Computed values

GGA-PBEsol gives Pt substituting for Mg in MgMoN2 (space group P63/mmc) (1 in 8) a substitution energy of 6.22 eV.

optB88-vdW predicts that a Sb-on-Pb substitution in CuHf5Pb3 (space group P63/mcm) (site fraction 1/12) (remark: doubtful: it includes the strain energy of another functional's geometry) has a substitution energy of -1.19 eV.

r²SCAN+rVV10 gives a Ni-on-Zn substitution in chalcopyrite As2SnZn (site fraction 1/8) (remark: doubtful: it includes the strain energy of another functional's geometry) a substitution energy of 1.00 eV.

r²SCAN+rVV10 gives Cu substituting for Fe in FeZrBr6 (space group C2/m) (1 in 4) (remark: doubtful: it includes the strain energy of another functional's geometry) a substitution energy of 1.44 eV.

GGA-PBEsol gives a Cl-on-Se substitution in FrHgLiSe2 (space group I-4m2) (site fraction 1/10) a substitution energy of -0.21 eV.

r²SCAN gives a N-on-O substitution (site 2 of 2) in O6Sn2Ti (space group P42/mnm) (site fraction 1/24) a substitution energy of 4.73 eV.

PET-OMAD-S (machine-learned potential) predicts that a Ge-on-As substitution (site 2 of 4) in As2BaIn2 (space group P2/m) (site fraction 1/16) has a substitution energy of 0.92 eV.

WC predicts that C substituting for B in alpha-MoB2 (space group P6/mmm) (1 in 16) (remark: doubtful: it includes the strain energy of another functional's geometry) has a substitution energy of 2.04 eV.

HSE predicts that a Cu-on-Nb substitution in Cu3Au-type Ir3Nb (site fraction 1/8) has a substitution energy of 3.77 eV.

GGA-PBEsol predicts that an Ag-on-Au substitution in AuGeLaZn2 (space group I4mm) (site fraction 1/5) has a substitution energy of 0.79 eV.

r²SCAN gives a Ga-on-In substitution in InOSr3 (space group Pm-3m) (site fraction 1/8) a substitution energy of 0.48 eV.

PET-OMAD-S (machine-learned potential) predicts that a Br-on-S substitution (site 1 of 2) in S3Sc4 (space group Cmmm) (site fraction 1/12) has a substitution energy of 2.07 eV.

GGA-PBEsol gives a Mn-on-Ti substitution in Ta6TiW (space group Pm-3) (site fraction 1/4) a substitution energy of 0.03 eV.

HSE gives a K-on-La substitution (12-fold site) in La2Sn5 (space group P2/m) (site fraction 1/8) (remark: doubtful) a substitution energy of 2.66 eV.

GGA-PBEsol predicts that a Ta-on-Pd substitution in pyrite-type PdSe2 (site fraction 1/8) (remark: doubtful) has a substitution energy of -0.37 eV.

DFT-LDA predicts that a Bi-on-Sb substitution in C2PSbSc4 (space group P-6m2) (site fraction 1/4) (remark: doubtful: it includes the strain energy of another functional's geometry) has a substitution energy of 0.27 eV.